DFT results

r2SCAN+rVV10 shifted to the HSE06 gap run on C10H13BiCl2O2 (space group #2) finished: direct absorption onset at α = 1 μm⁻¹ = 4.53 eV, calculated absorption onset relative to the band gap = 0.16 eV, direct absorption onset at α = 10 μm⁻¹ = 4.77 eV, direct contribution to the absorption coefficient at 589 nm = 0.00 per μm, ideal solar cell efficiency η (thickness L = 0.5 μm, direct absorption) = 0.0 %
r2SCAN+rVV10 shifted to the HSE06 gap run on C7H8BNO2 (space group #19) finished: direct absorption onset at α = 1 μm⁻¹ = 4.71 eV, calculated absorption onset relative to the band gap = 0.04 eV, direct absorption onset at α = 10 μm⁻¹ = 5.66 eV, direct contribution to the absorption coefficient at 589 nm = 0.00 per μm, ideal solar cell efficiency η (thickness L = 0.5 μm, direct absorption) = 0.0 %